Calculated properties

According to r²SCAN, a (1 0 0) slab of Au$_{5}$Ag$_{4}$ (space group I4/mmm) (slab thickness = 17.3 Å) has a surface formation energy of 1.14 J/m^2.
According to LDA, the neutral Sb vacancy (site 4 of 4) in ordered Ga$_{0.75}$Al$_{0.25}$Sb (space group Pm) (relative to the pure elements, supercell of 32 atoms) (remark: doubtful: it includes the strain energy of another functional's geometry) has an energy of formation of 3.33 eV.
At the r²SCAN level, a (10-10) slab of NaSrBi (approximately 7 Å thick, indexed in the ordered unit cell, with Ca on the outermost Sr sites) shows an ionization energy of 3.57 eV.
According to r²SCAN+rVV10, a (11-20) slab of Ru$_{2}$PtNiAl$_{4}$ (space group R-3m) (slab thickness = 10.5 Å) has a work function Φ of 4.99 eV.
According to GGA-PBEsol, CoCu2Al4 (space group Cm) has a bulk modulus B$_{0}$ of 123 GPa.
According to optB86b-vdW, the neutral Rh vacancy in V$_{6}$RhCo (space group Pm-3) (relative to the pure elements, supercell of 32 atoms) (remark: doubtful: it includes the strain energy of another functional's geometry) has an energy of formation of 4.42 eV.
According to GGA-PBEsol, Ta4Pt (space group I4/m) has a computed VBM–CBM gap of 0.00 eV.
At the HSE level, Ti3Ni2AgAl15 (space group Cm) shows an atomic volume of 15.7 Å3/atom.
According to MACE-MPA-0 (machine-learned potential), Mg$_{4}$La$_{4}$Bi$_{3}$SbO$_{2}$ (space group Amm2) has a shear modulus (VRH average) of 25.72 GPa, a polycrystalline Young's modulus (Hill) of 66.73 GPa, a largest normal-mode wavenumber at the simulation cell's Brillouin-zone center of 267.3 cm^-1, an energy of mixing ΔE$_{mix}$ (reference states: Mg$_{2}$La$_{2}$Sb$_{2}$O and Mg$_{2}$La$_{2}$Bi$_{2}$O, both in space group I4/mmm) of 4.246 meV atom⁻¹, a ν (Hill average) of 0.297 and a longitudinal wave speed c$_{L}$ in a polycrystal of 3.592 km s⁻¹.
According to MS0, a neutral interstitial H atom in ordered InSe$_{0.5}$S$_{0.5}$ (space group Imm2) (relative to the pure elements, supercell of 32 atoms) (remark: doubtful: it includes the strain energy of another functional's geometry) has an energy of formation of 1.48 eV.
At the mBEEF level, In$_{3}$P$_{2}$As (space group P6$_{3}$mc) shows a hole effective mass (harmonic mean over directions) of 0.147 m0.
According to OFR2, a (0001) slab of Ta$_{2}$MoCo$_{9}$ (space group P-3m1) (slab thickness = 18.6 Å) has a density of electronic states g(E) within roughly 0.2 eV on either side of the Fermi level of 1.055 states/eV per atom.
According to r²SCAN, a neutral Ti antisite on the In site in ZrTiPdIn (space group P4mm) (supercell of 32 atoms) has a density of electronic states g(E) within roughly 0.4 eV on either side of the Fermi level of 1.035 states/eV per atom.
At the PET-OMat-S (machine-learned potential) level, the (001) surface of SrCa4Ag2 (space group P21/m) (8.2 Å film) shows a surface formation energy of 0.40 J/m^2.
At the SCAN+rVV10 level, a Sn atom occupying a Bi lattice site in BiInNi$_{2}$O$_{6}$ (space group R3) (substituted fraction x = 1/4) shows a density of electronic states g(E) within roughly 0.4 eV on either side of the Fermi level of 0.263 states/eV per atom, a spin polarisation near the Fermi level of 57.14 %, a total spin magnetic moment of the cell of 9.005 Bohr magnetons and a largest on-site spin moment of 1.414 Bohr magnetons.
At the r²SCAN level, Ga$_{4}$NP$_{2}$Sb (space group P3m1) shows a density of electronic states g(E) within roughly 0.2 eV on either side of the Fermi level of 0.093 states/eV per atom.
According to HSE, a (1 1 0) slab of LaNbO$_{4}$ (space group Cmc2$_{1}$) (slab thickness = 7.6 Å) has a surface formation energy of 0.83 J/m^2.
According to BEEF-vdW, the neutral Si vacancy in Ba$_{3}$Ga$_{4}$Si$_{2}$ (space group C2/m) (relative to the pure elements, supercell of 27 atoms) (remark: doubtful: it includes the strain energy of another functional's geometry) has an energy of formation of 1.61 eV.
According to GGA-PBEsol, a (1 1 0) slab of RhPt$_{3}$ (space group P4/mmm) (slab thickness = 7.8 Å) (remark: doubtful) has a density of electronic states g(E) within roughly 0.2 eV on either side of the Fermi level of 1.807 states/eV per atom.
According to PET-OMat-S (machine-learned potential), a neutral Ni antisite on the Hf site in HfRh$_{4}$NiZn$_{2}$ (space group P4/mmm) (relative to the pure elements, supercell of 32 atoms) has an energy of formation of 3.15 eV.
According to HSE, a neutral Pt antisite on the Hf site in HfPtPd$_{2}$ (space group Cmcm) (supercell of 32 atoms) has a density of electronic states g(E) within roughly 0.4 eV on either side of the Fermi level of 0.275 states/eV per atom.
According to LAK, a Ta atom occupying a Nb lattice site (5-fold site) in Hf$_{2}$Nb$_{2}$CN$_{2}$ (space group Imm2) (25% Ta doping) has a density of electronic states g(E) within roughly 0.4 eV on either side of the Fermi level of 0.368 states/eV per atom.
At the r²SCAN level, the neutral Mg vacancy (next to 10 Mg and 2 Mn) in Mg$_{14}$MnGa (space group P-6m2) (relative to the pure elements, supercell of 48 atoms) shows an energy of formation of 1.04 eV.
According to LDA, a (1 1 0) slab of ScNi$_{2}$Sb (space group Fm-3m) (slab thickness = 4.4 Å) (remark: doubtful) has a density of electronic states g(E) within roughly 0.2 eV on either side of the Fermi level of 0.715 states/eV per atom.
According to HSE, a Pd atom occupying a Ga lattice site (site 1 of 2) in CaGa$_{4}$O$_{7}$ (space group C2/c) (6.25% Pd doping) has a lattice parameter a of 13.29 Å, a unit cell dimension b of 9.169 Å, a cell parameter along the c axis of 5.587 Å, an average distance from the dopant site to its 4 nearest neighbors of 2.018 Å and a relative change in volume per atom of -0.240 %.
At the BLYP level, a Co atom occupying a Si lattice site (next to 4 Si) in GeSi$_{2}$ (space group Pmna) (substituted fraction x = 1/16) (remark: doubtful: it includes the strain energy of another functional's geometry) shows a substitution energy E$_{sub}$ of 1.30 eV.
According to HSE, a (1 1 0) slab of LaOH (space group F-43m) (slab thickness = 7.9 Å) has an EA of 0.82 eV.
At the optB88-vdW level, the neutral S vacancy (site 2 of 3) in NbW$_{3}$S$_{3}$Se$_{5}$ (space group Pm) (relative to the pure elements, supercell of 24 atoms) (remark: doubtful: it includes the strain energy of another functional's geometry) shows an energy of formation of 3.70 eV.
According to LDA, a (110) film of W6Ag (about 8 Å thick ({521} on the underlying cubic axes), with Re for the outermost W) has a work function Φ of 4.65 eV.
According to AM05, CsFeMo2O8 (space group P-3) (remark: not the ground state) has a largest on-site spin moment of 3.982 Bohr magnetons.
At the WC level, a neutral Te antisite on the As site (site 1 of 3) in Sc$_{6}$As$_{5}$Te (space group C2/m) (supercell of 36 atoms) (remark: doubtful: the average over energy may be far from the value at the Fermi level itself, and can even change the other way) shows a density of electronic states g(E) within roughly 0.4 eV on either side of the Fermi level of 0.276 states/eV per atom.
At the HSE level, the neutral O vacancy (site 5 of 8) in ordered Cd$_{0.125}$Zn$_{0.875}$O (space group P3m1) (supercell of 64 atoms) shows a computed largest gap near E$_{F}$ of 1.653 eV and a computed gap between the highest occupied and lowest unoccupied levels of 1.653 eV.